Calculated properties

hexagonal Sc2Mo3Zn (P63/mmc, No. 194) / DFT-PBE / atomic volume: 17.9 Å3/atom
half-Heusler GdPtBi / r2SCAN+rVV10 / shear elastic modulus: 46 GPa / elastic modulus: 118 GPa
Lu5IrSb2 (I4/mcm) / DFT-r2SCAN / E_f: -0.96 eV per atom
triclinic CSCl6 (P-1, No. 2) / r2SCAN+D4 / mass per unit volume: 2.10 g cm⁻³ / decomposition energy ΔEd (compound minus competing phases): 70 meV atom⁻¹
orthorhombic caesium tin bromide (CsSnBr3) (Pna21, No. 33) / r2SCAN+rVV10 / magnetic moment: 0.00 μB/atom
Sr2SbBr (R-3m) / G0W0 from r2SCAN / lowest direct r2SCAN+G0W0 bandgap: 2.02 eV / lowest direct bandgap relative to the fundamental bandgap (one-shot GW from r2SCAN): 0.00 eV
monoclinic NaMgAlF6 (Pc, No. 7) / DFT-r2SCAN / mass per unit volume: 3.06 g cm⁻³ / cohesive energy (E_coh): 4.98 eV per atom
Fe2Mo3N6 (P6322) / DFT-r2SCAN / max. atomic moment: 3.55 μ_B / saturation magnetisation μ_0M_s: 0.00 T / magnitude of the spin polarisation P at the Fermi energy: 0.0 % / min(E_non-FM) − EFM: -225 meV per magnetic atom
monoclinic NaMnI4 (Cc, No. 9) / DFT-r2SCAN / magnetic moment: 0.67 μB/atom
Li4NbS2Cl3 (R3m) / DD-r2SCANH with spin-orbit coupling / DD-r2SCANH minimum direct gap minus fundamental gap: 0.16 eV
tetragonal HoV2Ru4Ge2 (P4/mmm, No. 123) / DFT-PBE / mass per unit volume: 9.43 g cm⁻³ / decomposition energy ΔEd (compound minus competing phases): -32 meV atom⁻¹ / density of states at the Fermi level: 0.52 per eV per atom
tetragonal Nb3Mn8Zn2Al3 (I4/mmm, No. 139) / DFT-r2SCAN / magnetic moment: 1.40 μB/atom
NaSbO2 (C2/c) / r2SCAN+rVV10 / mass per unit volume: 4.92 g cm⁻³ / decomposition energy ΔEd (compound minus competing phases): 16 meV atom⁻¹ / cohesive energy (E_coh): 4.06 eV per atom
hexagonal ScRuGe (P-62m, No. 189) / DFT-r2SCAN / magnetic moment: 0.00 μB/atom
hexagonal Sr2Cu3Ga (P6/mmm, No. 191) / DFT-r2SCAN / E_f: -0.14 eV per atom
U2Hf (P6/mmm) / DFT-r2SCAN / mass per unit volume: 17.34 g cm⁻³ / decomposition energy ΔEd (compound minus competing phases): 79 meV atom⁻¹ / cohesive energy (E_coh): 5.68 eV per atom / density of states at the Fermi level: 1.45 per eV per atom
monoclinic NaCuFe2Se3S (Cm, No. 8) / DFT-r2SCAN / atomic volume: 23.9 Å3/atom
triclinic Pd3S4Cl2 (P-1, No. 2) / rev-vdW-DF2 / atomic volume: 20.4 Å3/atom
trigonal LiCdVF6 (P-31c, No. 163) / r2SCAN+rVV10 / computed band-gap energy: 1.13 eV
monoclinic EuSiSe3 (P21, No. 4) / r2SCAN+rVV10 / mass per unit volume: 4.97 g cm⁻³ / decomposition energy ΔEd (compound minus competing phases): 63 meV atom⁻¹ / cohesive energy (E_coh): 4.25 eV per atom
rhombohedral KAu3S2 (R-3m, No. 166) / HSEsol / computed direct gap Eg^dir: 2.19 eV / mass per unit volume: 6.74 g cm⁻³
EuPtSi3 (I4mm) / DFT-PBE / E_f: -0.76 eV per atom
elpasolite Rb2KFeF6, start: r²SCAN / G0W0 from r2SCAN / QP gap Eg from r2SCAN-based G0W0: 6.70 eV / minimum spin-conserving direct band gap (r2SCAN+G0W0): 8.49 eV / spin splitting of the conduction band edge (r2SCAN+G0W0): 1.65 eV / quasiparticle spin splitting of the VB edge in r²SCAN-based G_0W_0: 2.03 eV
sarcopside-type iron(II) orthophosphate / r2SCAN+U / E_f: -2.16 eV per atom